Formula; Space group; Method; Remark; ω_max(Γ) [cm⁻¹]
Sr3SSe2; Immm, no. 71; DFT-r2SCAN; without LO-TO splitting; 204